Calculated properties

gaseous NiF(iPr-amd)⁻ (doublet, anion of: (N,N'-diisopropylacetamidinato)fluoronickel) was studied in ωB97X-D3(BJ), where its Ni Hirshfeld charge equals -0.02 e, its F Hirshfeld charge equals -0.48 e, its Hirshfeld charge of the N,N'-diisopropylacetamidinate ligand equals -0.51 e, its unpaired spin population on nickel from Hirshfeld analysis equals 0.94, its unpaired spin population on fluorine from Hirshfeld analysis equals 0.03 and its Hirshfeld spin population on the N,N'-diisopropylacetamidinato ligand equals 0.04.